When germanium on the aluminum site (Ge_Al) in 2H-aluminum nitride (charge 0, spin 1/2, about Cs symmetry, nucleus: Al with 4 N at 1.89 to 1.90 Å, 5.22 Å from the atom with the most spin, mean of 2 alike) is calculated with r2SCAN on HSE06 geometries (remark: this charge is never the stable one; the isotropic part lacks core polarization), the ²⁷Al isotropic hyperfine coupling constant is 11.0 MHz and the b(²⁷Al) = (A∥ − A_iso)/2 is 0.40 MHz.

We ran PBEsol on HSE06 geometries on the carbon-vacancy pair (C_Al–V_Al) in corundum (alumina) (charge +3, spin 5/2, about C1 symmetry, nucleus: Al with 6 O at 1.83 to 2.00 Å, 1.98 Å from the atom with the most spin) (remark: the isotropic part lacks core polarization) and found that its ²⁷Al isotropic hyperfine coupling constant is -7.03 MHz and its b(²⁷Al) = (A∥ − A_iso)/2 is 0.08 MHz.